DFT results

r²SCAN predicts that tetragonal ordered K0.5Li0.5Si in I41/acd (temperature: 300) has a phonon thermal conductivity along the c axis at 300 K from r2SCAN Boltzmann transport calculations of 0.86 W/(m K).